Q: What does r2SCAN+rVV10//rev-vdW-DF2 give for the Pt(111) surface with adsorbed single Pt atoms (simulation cell of 1.29 nm² in the surface plane) (remark: not checked against measurements; at best metastable in rev-vdW-DF2; lies above a mixture of thinner and denser layers in rev-vdW-DF2)?
A: The average formation energy per adsorbate at a coverage of 15.5 nm⁻², relative to bulk Pt is 0.05 eV.

Q: What does RPBE//rev-vdW-DF2 give for Al(CH<sub>3</sub>)* on Al/Ir-terminated IrAl(110) (simulation cell of 1.02 nm² in the surface plane) (remark: not checked against measurements)?
A: The average formation energy per adsorbed species at 1.0 per square nanometre, referred to solid aluminum and the gases CH<sub>4</sub> and H<sub>2</sub> is -1.00 eV, the average formation energy per adsorbed species at 2.9 per square nanometre, referred to solid aluminum and the gases CH<sub>4</sub> and H<sub>2</sub> is -0.93 eV, the average formation energy per adsorbed species at 3.9 per square nanometre, referred to solid aluminum and the gases CH<sub>4</sub> and H<sub>2</sub> is -0.88 eV, the average formation energy per adsorbed species at 5.9 per square nanometre, referred to solid aluminum and the gases CH<sub>4</sub> and H<sub>2</sub> is -0.75 eV, the average formation energy per adsorbed species at 6.8 per square nanometre, referred to solid aluminum and the gases CH<sub>4</sub> and H<sub>2</sub> is -0.58 eV and the average formation energy per adsorbed species at 7.8 per square nanometre, referred to solid aluminum and the gases CH<sub>4</sub> and H<sub>2</sub> is -0.38 eV.

Q: What does optB88-vdW//rev-vdW-DF2 give for Mo<sub>5</sub>Si<sub>3</sub>(110) slab with Si termination and an adsorbed layer of Si atoms (simulation cell of 1.01 nm² in the surface plane) (remark: not checked against measurements)?
A: The mean energy of formation per adsorbate from SiH<sub>4</sub>(g) and H<sub>2</sub>(g) at 1.0 per nm² is 0.14 eV, the mean energy of formation per adsorbate from SiH<sub>4</sub>(g) and H<sub>2</sub>(g) at 4.0 per nm² is -0.24 eV, the mean energy of formation per adsorbate from SiH<sub>4</sub>(g) and H<sub>2</sub>(g) at 6.0 per nm² is -0.25 eV, the mean energy of formation per adsorbate from SiH<sub>4</sub>(g) and H<sub>2</sub>(g) at 8.0 per nm² is -0.16 eV, the mean energy of formation per adsorbate from SiH<sub>4</sub>(g) and H<sub>2</sub>(g) at 11.9 per nm² is -0.09 eV and the mean energy of formation per adsorbate from SiH<sub>4</sub>(g) and H<sub>2</sub>(g) at 13.9 per nm² is -0.06 eV.

Task: estimate the RPBE//rev-vdW-DF2 result for RuAl(100) slab with Al termination and an adsorbed layer of Al atoms (simulation cell of 1.07 nm² in the surface plane) (remark: not checked against measurements; at best metastable in rev-vdW-DF2).
Answer: average formation energy per adsorbate at a coverage of 14.9 nm⁻², relative to bulk Al 0.05 eV and average formation energy per adsorbate at a coverage of 16.7 nm⁻², relative to bulk Al 0.13 eV

Task: estimate the rev-vdW-DF2 result for N,N'-dimethylacetamidinate on CoSi(100) with mixed Co–Si termination (1.17 nm² cell, Me-amd: N,N'-dimethylacetamidinate) (remark: not checked against measurements; at best metastable in rev-vdW-DF2; a forced packing, past saturation).
Answer: mean energy of formation per adspecies at a surface density of 5.1 nm⁻², relative to CH<sub>4</sub>(g), NH<sub>3</sub>(g) and H<sub>2</sub>(g) 4.60 eV

Q: What does RPBE//rev-vdW-DF2 give for a layer of CH adsorbed on the silicon/titanium-terminated (131) face of TiSi<sub>2</sub> in the C54 structure (indexed with a < b < c) (simulation cell of 1.11 nm² in the surface plane) (remark: not checked against measurements)?
A: The mean energy of formation per adsorbate from CH<sub>4</sub>(g) and H<sub>2</sub>(g) at 0.9 per nm² is 1.21 eV, the mean energy of formation per adsorbate from CH<sub>4</sub>(g) and H<sub>2</sub>(g) at 3.6 per nm² is 1.25 eV, the mean energy of formation per adsorbate from CH<sub>4</sub>(g) and H<sub>2</sub>(g) at 5.4 per nm² is 1.30 eV, the mean energy of formation per adsorbate from CH<sub>4</sub>(g) and H<sub>2</sub>(g) at 7.2 per nm² is 1.38 eV and the mean energy of formation per adsorbate from CH<sub>4</sub>(g) and H<sub>2</sub>(g) at 9.0 per nm² is 1.50 eV.

Q: What does r2SCAN+rVV10//rev-vdW-DF2 give for C-covered Ir(111) surface (atomic C adlayer) (simulation cell of 1.03 nm² in the surface plane) (remark: a forced packing, past saturation)?
A: The mean energy of formation per adsorbate from CH<sub>4</sub>(g) and H<sub>2</sub>(g) at 15.5 per nm² is 3.36 eV.

Q: What does optB88-vdW//rev-vdW-DF2 give for EtCp-covered NiAl(110) with Al/Ni termination (simulation cell of 0.94 nm² in the surface plane) (remark: not checked against measurements)?
A: The mean energy of formation per adsorbate from CH<sub>4</sub>(g) and H<sub>2</sub>(g) at 1.1 per nm² is 6.51 eV, the mean energy of formation per adsorbate from CH<sub>4</sub>(g) and H<sub>2</sub>(g) at 2.1 per nm² is 6.52 eV, the mean energy of formation per adsorbate from CH<sub>4</sub>(g) and H<sub>2</sub>(g) at 3.2 per nm² is 6.64 eV and the mean energy of formation per adsorbate from CH<sub>4</sub>(g) and H<sub>2</sub>(g) at 4.3 per nm² is 6.71 eV.

Q: What does RPBE//rev-vdW-DF2 give for Mo<sub>3</sub>Si(110)-Si surface carrying an atomic I adlayer (simulation cell of 1.35 nm² in the surface plane) (remark: not checked against measurements; lies above a mixture of thinner and denser layers in rev-vdW-DF2)?
A: The mean energy of formation per adsorbate from I2(g) at 2.2 per nm² is -1.02 eV, the mean energy of formation per adsorbate from I2(g) at 3.0 per nm² is -1.01 eV and the mean energy of formation per adsorbate from I2(g) at 3.7 per nm² is -1.00 eV.

Task: estimate the optB88-vdW//rev-vdW-DF2 result for NH adlayer on the Mo(321) surface (simulation cell of 1.11 nm² in the surface plane).
Answer: mean energy of formation per adsorbate from NH<sub>3</sub>(g) and H<sub>2</sub>(g) at 12.6 per nm² -1.09 eV, mean energy of formation per adsorbate from NH<sub>3</sub>(g) and H<sub>2</sub>(g) at 14.4 per nm² -1.02 eV and mean energy of formation per adsorbate from NH<sub>3</sub>(g) and H<sub>2</sub>(g) at 16.2 per nm² -0.96 eV

Q: What does rev-vdW-DF2 give for an adlayer of atomic Sc on Sc/Si-terminated ScSi(010) (axes c < a < b) (simulation cell of 1.16 nm² in the surface plane) (remark: not checked against measurements; at best metastable in rev-vdW-DF2; the program warned about an electronic state)?
A: The average formation energy per adsorbate at a coverage of 12.0 nm⁻², relative to bulk Sc is 0.23 eV.

Task: estimate the optB88-vdW//rev-vdW-DF2 result for Al<sub>3</sub>Ti(110)-Al surface carrying an atomic C adlayer (simulation cell of 1.4 nm² in the surface plane) (remark: not checked against measurements; the surface itself rearranges; at best metastable in rev-vdW-DF2; lies above a mixture of thinner and denser layers in rev-vdW-DF2).
Answer: mean energy of formation per adsorbate from CH<sub>4</sub>(g) and H<sub>2</sub>(g) at 6.4 per nm² 1.80 eV

Q: What does RPBE//rev-vdW-DF2 give for B-covered Cu(111) surface (atomic B adlayer) (simulation cell of 0.9 nm² in the surface plane)?
A: The mean energy of formation per adsorbate from BH<sub>3</sub>(g) and H<sub>2</sub>(g) at 1.1 per nm² is 1.16 eV and the mean energy of formation per adsorbate from BH<sub>3</sub>(g) and H<sub>2</sub>(g) at 23.3 per nm² is -0.54 eV.

Task: estimate the rev-vdW-DF2 result for an adlayer of acac on Ni-terminated δ-Ni2Si(100) (axes b < a < c) (1.05 nm² cell, acac: acetylacetonate) (remark: not checked against measurements; a forced packing, past saturation).
Answer: mean energy of formation per adspecies at a surface density of 4.8 nm⁻², relative to CH<sub>4</sub>(g), H<sub>2</sub>O(g) and H<sub>2</sub>(g) 5.19 eV

Q: What does optB88-vdW//rev-vdW-DF2 give for Si-terminated TiSi(210) (unit cell with b < c < a) with an adsorbed layer of CH<sub>3</sub>O (simulation cell of 0.97 nm² in the surface plane) (remark: not checked against measurements; the surface itself rearranges; at best metastable in rev-vdW-DF2)?
A: The mean energy of formation per adspecies at a surface density of 12.3 nm⁻², relative to CH<sub>4</sub>(g), H<sub>2</sub>O(g) and H<sub>2</sub>(g) is 0.49 eV.

Task: estimate the r2SCAN+rVV10//rev-vdW-DF2 result for a layer of Ni adatoms on the Ni/Si-terminated (111) surface of NiSi (simulation cell of 1.16 nm² in the surface plane) (remark: not checked against measurements).
Answer: average formation energy per adsorbate at a coverage of 0.9 nm⁻², relative to bulk Ni -0.51 eV, average formation energy per adsorbate at a coverage of 2.6 nm⁻², relative to bulk Ni -0.54 eV, average formation energy per adsorbate at a coverage of 5.2 nm⁻², relative to bulk Ni -0.30 eV and average formation energy per adsorbate at a coverage of 7.8 nm⁻², relative to bulk Ni -0.21 eV